DFT results

r2SCAN+rVV10 gives the reaction F* + Hf(MeCp)2Me(OMe) → Me* + Hf(MeCp)2F(OMe) (Hf(MeCp)2Me(OMe) = methoxo(methyl)bis(methylcyclopentadienyl)hafnium) on amorphous SiO2 surface with 4.1 F atoms per nm² (1.45 nm² cell) (remark: one patch of a glass that a learned potential made; the slab has a lower form) a QTAIM charge of the reacting Si atom at the transition state of 3.30 e, a QTAIM charge of the reacting F atom at the transition state of -0.89 e, a QTAIM charge of the reacting Hf atom at the transition state of 2.31 e and a QTAIM charge of the reacting C atom at the transition state of -0.60 e. transition-state theory on optB88-vdW//r2SCAN+rVV10 predicts that the reaction [C6H5N]H* + Al(iBu)3 → [C6H5N]Al(iBu)2* + isobutane (Al(iBu)3 = triisobutylaluminium) at a full inhibitor layer of aniline (bound by aniline → C6H6N* + ½ H2; 5.4 per nm²) on clean Cu(111) (1.48 nm² cell, gas at 10 Pa) (remark: not checked against measurements; a lower path may exist; from a constrained structure, not a true saddle; the final products' energy is unknown; with estimated vibrations) has a common logarithm of the net per-site reaction rate in s⁻¹ at 150 °C, competition from other reactions ignored of -72.4, a common logarithm of the net per-site reaction rate in s⁻¹ at 250 °C, competition from other reactions ignored of -59.0 and a common logarithm of the net per-site reaction rate in s⁻¹ at 350 °C, competition from other reactions ignored of -49.9. transition-state theory on optB88-vdW//r2SCAN+rVV10 gives Mo(CO)6 adsorbed on H-terminated Si(110) (one H per top-layer Si atom) (1.25 nm² cell, gas at 10 Pa) (remark: not checked against measurements) a log10 θeq of the intact molecule at 250 °C, neglecting reactions of -9.0. r2SCAN+rVV10 predicts that the reaction MoO2Cl2 → MoO2Cl* + Cl* on amorphous HfO2 with 6.7 F per nm² (1.19 nm² cell) (remark: one patch of a glass that a learned potential made; the slab has a lower form) has a QTAIM charge of the reacting O atom at the transition state of -1.35 e, a QTAIM charge of the reacting Hf atom at the transition state of 2.69 e, a QTAIM charge of the reacting Mo atom at the transition state of 2.49 e and a QTAIM charge of the reacting Cl atom at the transition state of -0.53 e. rev-vdW-DF2//r2SCAN+rVV10 predicts that the reaction MoO2Cl2 → MoO2Cl* + Cl* at a full inhibitor layer of octylphosphonic acid (bound by OctPO3H2 → PC8H18O3* + ½ H2; 5.9 per nm²) on bare Mo(110) (1.54 nm² cell) (remark: not checked against measurements; its electronic state is in doubt; the inhibitors move aside, over an unknown barrier; the top may be a constrained point on the way into the layer) has an ETS − E(separated reactants) of 6.35 eV. transition-state theory on rev-vdW-DF2//r2SCAN+rVV10 gives the reaction [C2H5S]* + Ru(EtCp)2 → EtCp* + [C2H5S]Ru(EtCp) (Ru(EtCp)2 = bis(ethylcyclopentadienyl)ruthenium) at a full inhibitor layer of ethanethiol (bound by EtSH → C2H5S* + ½ H2; 5.0 per nm²), less one molecule per cell, on bare TiN(100) (1.78 nm² cell, gas at 10 Pa) (remark: not checked against measurements; from a constrained structure, not a true saddle; with estimated vibrations) an Arrhenius activation energy of the reaction from the adsorbed state at 250 °C of 2.12 eV, a log10(k/s⁻¹) from the adsorbed state at 250 °C of -6.9 and a log10 of the reactive sticking probability at 250 °C of -25.7. r2SCAN+rVV10 predicts that the reaction MoO2(acac)* + H2 → MoHO2* + Hacac on amorphous WO3 with 4.1 OH per nm² (a model of tungsten's native oxide), carrying the product of MoO2(acac)2 → MoO2(acac)* + acac* (1.46 nm² cell) (remark: a structure isn't fully relaxed; one patch of a glass that a learned potential made; the precursor's own reaction is doubtful) has a length of the new Mo-H bond in the product of 1.70 angstrom. transition-state theory on r2SCAN+rVV10 predicts that the reaction HfCl4 → HfCl3* + Cl* at a full inhibitor layer of 1-hexene (bound by BuCHCH2 → C6H11* + ½ H2; 4.4 per nm²), less one molecule per cell, on clean Ru(0001) (1.57 nm² cell, gas at 10 Pa) (remark: not checked against measurements; from a constrained structure, not a true saddle; the inhibitors move aside, over an unknown barrier; the product can fall back, so it assumes a further step that takes 1 s; the top may be a constrained point on the way into the layer; with estimated vibrations) has a common logarithm of the net per-site reaction rate in s⁻¹ at 150 °C, competition from other reactions ignored of 1.4, a common logarithm of the net per-site reaction rate in s⁻¹ at 250 °C, competition from other reactions ignored of -0.8 and a common logarithm of the net per-site reaction rate in s⁻¹ at 350 °C, competition from other reactions ignored of -2.8. rev-vdW-DF2//r2SCAN+rVV10 predicts that the reaction [C9H21NO3Si]H* + Hf(NMe2)4 → [C9H21NO3Si]Hf(NMe2)3* + HNMe2 (Hf(NMe2)4 = tetrakis(dimethylamido)hafnium) at a full inhibitor layer of (3-aminopropyl)triethoxysilane (bound by APTES → SiC9H22NO3* + H*; 1.7 per nm²) on amorphous Si3N4 with 4.3×10¹⁴ cm⁻² NH2 and 4.3×10¹⁴ cm⁻² NH (1.16 nm² cell) (remark: not checked against measurements; an unconfirmed saddle; its edge-sharing tetrahedra may be unusually reactive; one patch of a glass that a learned potential made; the reference layer relaxed to a lower form; the slab has a lower form) has an ETS − E(separated reactants) of 0.12 eV and an activation energy from the adsorbed state of 0.91 eV. transition-state theory on rev-vdW-DF2//r2SCAN+rVV10 predicts that the reaction O-H* + Ru(tmm)(CO)3 → O-Ru(CO)3(tmm·H)* (Ru(tmm)(CO)3 = tricarbonyl(trimethylenemethane)ruthenium) at a full inhibitor layer of butanethiol (bound by BuSH + OH* → C4H9S* + H2O; 5.7 per nm²), less one molecule per cell, on wurtzite CoO(0001) with 5.7 bridging OH per nm² (a model of cobalt's native oxide) (1.40 nm² cell, gas at 10 Pa) (remark: not checked against measurements; a higher saddle may lie on the way; from a constrained structure, not a true saddle; this method nearly closes the oxide's gap; with estimated vibrations) has an Arrhenius activation energy of the reaction from the adsorbed state at 250 °C of 3.29 eV, a log10(k/s⁻¹) from the adsorbed state at 250 °C of -18.8 and a log10 of the reactive sticking probability at 250 °C of -33.4. RPBE//r2SCAN+rVV10 predicts that the reaction Ru(EtCp)2 → C14H17Ru* + H* (by C-H scission; Ru(EtCp)2 = bis(ethylcyclopentadienyl)ruthenium) on clean Rh(111) (0.99 nm² cell) (remark: not checked against measurements; its electronic state is in doubt; r2SCAN+rVV10's magnetism here may be an artefact) has a ΔEr for forming the adsorbed products from the non-interacting reactants, with the surface annealed of 0.53 eV. r2SCAN+rVV10 gives dichlorobis(cyclopentadienyl)hafnium adsorbed on a full inhibitor layer of butanethiol (bound by BuSH → C4H9S* + ½ H2; 6.1 per nm²), less one molecule per cell, on clean W(110) (1.48 nm² cell) (remark: the reference layer relaxed to a lower form) a smallest adsorbate–inhibitor H–H separation of 2.14 angstrom, a Δz of the precursor's Hf from the undisturbed layer's top heavy atom, positive above it of 2.5 angstrom and a total Bader charge of the adsorbed molecule of -0.02 e.